{"compound": "crystalline SiO2 in the α-cristobalite form, (101) face, with 4.9 F atoms/nm²", "system": "ligand transfer F* + Al(CH3)3 → CH3* + AlF(CH3)2, which hands CH3 to a top Si atom (originally bonded to 3 O and 1 F), surface area of 1.63 nm² per cell", "method": "RPBE//r2SCAN+rVV10", "remark": "not checked against measurements", "pre-reaction adsorption energy, negative for a bound state [eV]": 0.17, "energy of the separated products relative to the separated reactants [eV]": -0.71, "reaction energy before product desorption, relative to the separated reactants [eV]": -0.52, "reaction energy of the product desorption step [eV]": -0.19}
{"compound": "Si(100)-(2×1), with one H on each dimer atom", "system": "etch step (*Si)SiCl3 + Cl2(g) → *SiCl + SiCl4(g) (Cl2 breaking the last Si-Si back bond; once the site has reacted with 2 HCl), 1.18 nm² cell", "method": "RPBE//r2SCAN+rVV10", "remark": "not checked against measurements", "pre-reaction adsorption energy, negative for a bound state [eV]": 0.17, "ΔE_rxn (separated reactants → separated products, most favourable site found) [eV]": -3.76}